| formula | space group | method | onset of direct absorption at 1 per μm [eV] | calculated onset above band gap [eV] | onset of direct absorption at 10 per μm [eV] | direct absorption at 589 nm [per μm] | efficiency of an ideal solar cell 0.5 μm thick by direct absorption [%] |
|---|---|---|---|---|---|---|---|
| Eu₂AtBr₃ | P6₃mc | r2SCAN+rVV10 shifted to the HSE06 gap | 3.13 | 0.04 | 3.49 | 0.00 | 3.2 |
| Rb₃ZnNi₂F₉ | P3̄m1 | r2SCAN+U shifted to the HSE06 gap | 6.35 | 0.08 | 6.57 | 0.00 | 0.0 |